compound	symmetry	case	theory	remark	result
fluorinated monoclinic HfO2(-111), with 18.3 F per nm²	-	reaction Hf* + 4 F* + HNMe2(g) → Hf vacancy + HfF3(NMe2)(g) + HF(g) at a top Hf atom (originally bonded to 6 F; already out on the surface, 6.3 Å from its lattice site), in a rebuilt form of the surface, 1.31 nm² cell	RPBE//r²SCAN+rVV10	r2SCAN+rVV10 missed its lab check on which materials etch; the surface has many rebuilt forms, and lower ones may exist; the surface is metastable, as it has a lower form	overall ΔE per removed atom 2.08 eV
bare amorphous HfO2	-	ligand transfer O* + SO2Cl2 → O-SO2Cl* + Cl*, which hands Cl to a top Hf atom (originally bonded to 5 O), 1.19 nm² cell	RPBE//r²SCAN+rVV10	not checked against measurements; one patch of a glass that a learned potential made	reaction barrier with respect to the adsorbed reactant 0.76 eV; transition-state energy vs. reactants at infinite separation 0.92 eV; activation energy of the reverse reaction 2.29 eV
hydroxylated wurtzite ZnO(0001), with 5.6 bridging OH per nm²	-	ordered monolayer of the silanetriol C12H28O3Si (O-H* + R-Si(OH)3 → O-Si(OH)2R* + H2O, R = dodecyl), 3.7 molecules/nm², 2 per cell	optB88-vdW on rev-vdW-DF2 geometries	not checked against measurements; the polar slab has an unscreened field; the silanes aren't cross-linked; protons moved, so the layer isn't quite the equation's product; includes a rearrangement of the surface	reaction energy per molecule relative to the uncoated surface and gas-phase molecules (negative = favorable) -2.91 eV
reactant complex (RC) for RhCl3 + HN(CH3)2 → Rh(N(CH3)2)Cl2 + HCl (protolysis, gas phase)	-	spin singlet	ωB97X-D3(BJ)	a ground state's spin is unsure	entropy relative to the separated reactants at 298 K and 1 bar -171.8 J/(mol K)
wurtzite Al0.67Sc0.33N(0001) film sandwiched between Ti-terminated TiN(111) electrodes under short-circuit conditions	-	8 cation planes thick, ordered alloy with zigzag chains of the rarer cation, rock-salt TiN strained to fit the film, abrupt single-domain model, polarized from bottom to top, with one N moved from the film's outermost layer into the electrode at the bottom interface, one per 55 Å², neutral cell	PBEsol with a finer k-mesh on r²SCAN+rVV10 geometries	not checked against measurements; the electrode is strained by up to 5.6%	energy change on moving that nitrogen atom into the electrode 8.21 eV
amorphous multicomponent oxide with In, Ga and Zn cations in a mole ratio of 1:4:1	-	O atom (bonded to 3 Ga; 3.96 Å from the defect) at interstitial H (charge +1; as a hydroxyl; nearest metals Zn at 2.5 Å, Ga at 2.6 Å, In at 2.6 Å, Ga at 2.8 Å and Ga at 2.8 Å)	LAK on r²SCAN geometries	such values missed their lab check; a learned potential made the glass; includes a lasting rearrangement of the glass	¹⁷O quadrupolar coupling constant C_Q 4.78 MHz
Nb at the Ru(0001)/TiN(111) coincidence interface with Ti-terminated TiN	-	substituting on the most compressed Ru site, one solute atom per 1.01 nm², matched at 16:13 surface cells, rotated by 13.9°, TiN strained by 0.3% and 0.3%	r²SCAN	not checked against measurements; an idealized interface, with no sites tried inside the TiN	energy of the segregated solute minus that of the solute on a substitutional site in bulk Ru 0.00 eV
aqueous-phase scission of the silicon–germanium bond in Si(GeH3)(OH)2-GeH3 (a molecular model for SiGe) by HF	-	with 4 extra explicit water molecules and 1 M etchant, via an associative route	LC-ωPBE-D3(BJ)/SMD//B3LYP-D4	this method missed its lab check; in ωB97M-V/SMD it lies below a neighboring minimum, so is no barrier from that side	ΔG(TS3, H transfer) vs. separated reactants at 25 °C 51.6 kJ mol⁻¹
BCl3/fluorinated rutile-GeO2(110) (F_t 5.6 nm⁻², F_br 5.6 nm⁻²)	-	non-dissociative adsorption, θ = 0.93 nm⁻²	r²SCAN+rVV10	not checked against measurements; depends on the slab's thickness; at best metastable, as a reacted form is lower in r2SCAN+rVV10	binding energy to the surface (negative if bound) -0.37 eV
H-terminated Si(110) (one H per surface Si atom)	-	etch step (*Si)(*SiH)2Si(NH2) + H2O(g) → (*Si)(*SiH)Si(NH2)(OH) + *SiH2 (H2O breaking the Si-Si chain bond), A_cell = 1.25 nm²	r²SCAN+rVV10	this method missed its lab check on barriers	reaction barrier measured from the adsorbed initial state 2.13 eV; relative TS energy (separated reactants = 0) 1.84 eV; reverse barrier height 1.51 eV
reaction AlH(CH3)2* → AlH(CH3)* + CH3* on Al-terminated θ-CuAl2(001) precovered with 1.1 iPr-amd per nm²	-	1.83 nm² cell, iPr-amd: N,N'-diisopropylacetamidinate	rev-vdW-DF2	this method missed its lab check on clean surfaces' barriers; the clean surface's cell may differ in width	transition-state energy relative to that on the clean surface, both referenced to the gas phase 0.01 eV
bare MgO(100)	-	reaction Mg* + Zn(CH3)2(g) → [1 Zn in Mg's place]* + Mg(CH3)2(g) at a top Mg atom (originally bonded to 5 O), 1.41 nm² cell	HSE06-D3(BJ)//r²SCAN+rVV10	not checked against measurements	reaction energy for the conversion step 3.02 eV
amorphous oxide of In and Zn in the atomic ratio 1:3	-	O atom (bonded to 1 In and 3 Zn; 2.17 Å from the defect) at an O vacancy holding one H (charge +1; as H on metal; the missing O was bonded to 1 In and 3 Zn; nearest metals In at 1.8 Å, Zn at 2.1 Å, Zn at 2.2 Å, Zn at 2.2 Å and In at 3.3 Å)	r²SCAN	not checked against measurements; a learned potential made the glass; without the cell's charged background, about 0.2 eV higher per unit of positive charge; with the core hole its sign may differ	O 1s XPS binding energy shift (initial-state approximation) referenced to the mean of all O sites in the defect-free film -0.15 eV; initial-state oxygen 1s core-electron binding energy minus that of the same atom without the defect 0.43 eV
rutile cell of 16 TiO2 formula units with substitution of 1 Pb for Ti and 2 F for O	-	space group C2, lowest-energy configuration sampled, fully relaxed at zero pressure, a ≤ b in the parent rutile frame	GGA-PBEsol	not checked against measurements; the rutile cell can't hold a distortion that may lower it; the cell is polar, so this may be a frozen ferroelectric's response; undoped rutile TiO2 comes out much too soft; includes local shifts around the defects	formal-charge ionic polarization 2.5 μC/cm2
reaction Cu(Cp)* + O* → Cu(cyclo[CCHCHCHCH])* + OH* on Cu(111)	-	-	harmonic transition-state theory on RPBE//rev-vdW-DF2	an adsorbate's ring lies on the surface, and has nearly left its metal	log10(k_rev/s⁻¹) at 300 °C, per site at unit coverages 8.2
nickel monosilicide (NiSi)	Pnma	Al_Si–C_Ni pair with C off-center, MnP-type, supercell with 96 lattice sites	r²SCAN	not checked against measurements; may include binding to the vacancy beside C; the interaction reaches far, so further shells and periodic images may matter	E_b of the most stable configuration found (E_b > 0 for attraction) 0.290 eV
substitutionally Al-doped Zn2SnO4 (P4122) (6.25% of Zn sites, 1.5×10²¹ cm⁻³)	-	ordered array of neutral impurities, 6 nearest-neighbor O, pure host's r2SCAN lattice, local symmetry 2, spin-orbit coupling neglected	r²SCAN	not checked against measurements	shift of the valence band maximum on doping, referenced to the host atomic cores -0.083 eV; unfolded spectral weight of the valence band maximum 87 %; aluminum character of the valence band edge 0.1 %; dopant-induced CB edge shift (host-core reference) -0.085 eV; Bloch character retained by the conduction band edge 100 %; Al contribution to the conduction band minimum 1.0 %
a-SiO2 terminated by OH at an areal density of 4.1 nm⁻²	-	band of the antisymmetric C-H stretch of CH3 bonded to C (2 modes per cell) at the reacting site after the step (O)2Hf(NEtMe)2* + H2O → (O)2Hf(NEtMe)(OH)* + HNEtMe (earlier: Hf(NEtMe)4 binds at O-H and loses NEtMe as HNEtMe, then the grafted group loses NEtMe as HNEtMe to another O-H), 1.5 nm² per periodic cell	GGA-PBEsol	one small patch, and a learned potential made the glass; the product may have lower forms	mean length of the bonds involved in the stretch 1.103 angstrom
In:CdSe in the wurtzite (P6₃mc) structure at [In] = 4.9×10²⁰ cm⁻³, i.e. 2.78% of the Cd sites	-	ordered doping with neutral centers, lattice parameters constrained to undoped r2SCAN+rVV10 values, excluding spin-orbit coupling	LAK on r²SCAN geometries	not checked against measurements	shift of the valence band maximum on doping, referenced to the host atomic cores -0.030 eV; unfolded spectral weight of the valence band maximum 97 %; indium character of the valence band edge 0.1 %; dopant-induced CB edge shift (host-core reference) -0.095 eV; Bloch character retained by the conduction band edge 97 %; In contribution to the conduction band minimum 5.3 %
atomic nitrogen occupying a subsurface interstice of the stepped Rh(211) facet	-	weakest-bound of 7 N_ads per cell (9.9 nm⁻²) taken to its lowest-energy N_sub site ≤ 2.15 Å deep, the rest remaining N_ads	rev-vdW-DF2	a whole plane shifted sideways, so it may depend on the slab's size	Δr_max of the host atoms (due to all N in the cell) 0.97 angstrom; N-induced host strain energy (supercell total for all N atoms) 3.77 eV
diplatinum silicide (Pt2Si)	I4/mmm	fully relaxed (011)[11-1] shear deformation	r²SCAN	-	Pt–Pt distance for the most elongated Pt–Pt neighbor pair under 0% shear strain 2.788 angstrom; Pt–Pt distance for the most elongated Pt–Pt neighbor pair under 1.4% shear strain 2.802 angstrom; Pt–Pt distance for the most elongated Pt–Pt neighbor pair under 2.4% shear strain 2.813 angstrom; Pt–Pt distance for the most elongated Pt–Pt neighbor pair under 3% shear strain 2.819 angstrom; Pt–Pt distance for the most elongated Pt–Pt neighbor pair under 3.5% shear strain 2.824 angstrom; Pt–Pt distance for the most elongated Pt–Pt neighbor pair under 4.4% shear strain 2.834 angstrom
V(001)/P4mm-PbZr0.5Ti0.5O3(001)/V(001) junction in short circuit	-	17 cation planes thick, ending in PbO, ordered alloy, bcc V strained to fit the film, single domain, planes counted from the interface that the polarization points away from	r²SCAN+rVV10	not checked against measurements; the electrode is strained by up to 5.3%; an interface reacted	local cation–anion polar displacement normal to the interface at cation plane 13 0.47 angstrom; local cation–anion polar displacement normal to the interface at cation plane 14 0.36 angstrom; local cation–anion polar displacement normal to the interface at cation plane 15 0.43 angstrom; local cation–anion polar displacement normal to the interface at cation plane 16 0.39 angstrom; local cation–anion polar displacement normal to the interface at cation plane 17 0.20 angstrom
amorphous Ga2O3	-	Ga atom (bonded to 4 O at 1.81 to 1.86 Å), defect-free, quenched sample 8	HSE06 on r²SCAN geometries	such values missed their lab check; a learned potential made the glass	⁷¹Ga quadrupole coupling C_Q (eQV_zz/h) -14.9 MHz
glassy SiO_x at x = 1.5 (Si44O66 structural model)	-	reaction Si-Si + HCl → Si-Cl + H-Si of one molecule with one Si-Si bond, a single Si–Si bond, 2.42 Å, chosen for a low product, whose attacked Si has 2 O and 2 Si nearest neighbours and whose leaving Si has 2 O and 2 Si at angles of 102°, 111° and 117° to it	r²SCAN+rVV10	this method missed its lab check on reaction energies; the glass is a bond-switching model	Gibbs energy of reaction Δ_rG (25 °C, all partial pressures 1 bar) -0.63 eV; Gibbs energy of reaction Δ_rG (400 °C, all partial pressures 1 bar) -0.03 eV; Gibbs energy of reaction Δ_rG (900 °C, all partial pressures 1 bar) 0.75 eV